The recoil ejection of SiO from the surface of Si0.5Ge0.5(100)-(2×1), with one H on each dimer atom, then modified (added O: 6.5 per nm²) (kick along the outward normal to the group SiO as a whole with ligands that it shared with its neighbours, which has 1 Si-Ge, 2 Si-O and 1 O-Si bonds to the surface and whose Si lies 2.45 Å below the highest atom, 1.22 nm² cell at 0 K, one trajectory after a recoil of 17.73 eV) was studied in r²SCAN molecular dynamics, where its SiO center-of-mass kinetic energy along the surface normal at 6.22 fs equals 14.95 eV, its SiO center-of-mass kinetic energy along the surface normal at 13.17 fs equals 10.48 eV, its SiO center-of-mass kinetic energy along the surface normal at 21.6 fs equals 6.66 eV, its SiO center-of-mass kinetic energy along the surface normal at 32.1 fs equals 3.97 eV, its SiO center-of-mass kinetic energy along the surface normal at 44.1 fs equals 2.57 eV and its SiO center-of-mass kinetic energy along the surface normal at 61.56 fs equals 1.76 eV.